With DFT-r2SCAN, we obtain for the lanthanum tin sulfide LaSnS₃ (Pnma) a nearest neighbours (Sn–S) of 2.53 Å and a nearest neighbours (La–S) of 3.04 Å.